Calculated properties

BaKMnO₄ (space group Pnma) by r2SCAN+U -> minimum manganese–oxygen bond distance d_min 1.69 Å, minimum barium–oxygen bond distance d_min 2.69 Å, minimum potassium–oxygen bond distance d_min 2.78 Å